{"compound": "monoclinic Ga₂Al₂SnO₈", "space_group": "C2/m", "method": "r2SCAN", "remark": "without LO-TO splitting", "highest optical phonon frequency at Γ [1/cm]": 850}
{"compound": "tetragonal LaSiGeTaO₈", "space_group": "I4̄m2", "system": "+1.5% (100) biaxial strain, out-of-plane dimension fixed", "method": "SCAN", "calculated Eg (direct) [eV]": 3.408}
{"compound": "hexagonal Co₂Au", "space_group": "P6₃/mmc", "system": "at 6 gigapascals", "method": "EAM (force field)", "volume [Å³ per atom]": 13}
{"compound": "monoclinic HfSi₃O₈", "space_group": "P2/m", "method": "PBEsol", "CBM effective mass [mₑ]": 0.76}
{"compound": "Ga8Se5S3", "space_group": "P3m1", "method": "SevenNet-0+D3(BJ) (machine-learned potential)", "remark": "without LO-TO splitting", "highest optical phonon frequency at Γ [1/cm]": 307}
{"compound": "monoclinic ordered In₀.₅Al₀.₅Sb", "space_group": "Cm", "system": "-0.5% biaxial strain parallel to (100)", "method": "PBE", "volume [Å³ per atom]": 26}
{"compound": "rhombohedral Ag₂I₃", "space_group": "R3̄c", "method": "GFN1-xTB (tight binding)", "remark": "without LO-TO splitting", "highest optical phonon frequency at Γ [1/cm]": 148}
{"compound": "tetragonal Fe₂CoNi", "space_group": "P4mm", "method": "PBEsol", "E_form [eV per atom]": 0.0}